First-principles data

AlBP2 in P-4m2
functional: r²SCAN
calculated bandgap energy: 0.96 eV

SnGe3S4, nanosheet
functional: revPBE
remark: doubtful
EA: 3.33 eV

Al2GaPAs2 in Cm
functional: HSE06
calculated bandgap energy: 2.10 eV

Cd3Br4Cl2 in P-1, nanosheet, 2L
functional: r²SCAN+D4
EA: 3.85 eV